Calculations on GaAuV4C2 (P-6m2) with PBEsol + SOC yield a temperature coefficient of resistance (TCR) at 300 K of 0.43 % per K, a volume resistivity at 77 K of 1.8 μΩ-cm, a 8 nm wire resistivity at 300 K along the best of three axes of 26 μΩ-cm, an electronic mean free path λ at T = 300 K weighted by contribution to the current of 8.5 nm, a Drude lifetime τD at T = 300 K of 23 fs and an electronic thermal conductivity LσT at 300 K (Wiedemann–Franz) of 37 W/(m K).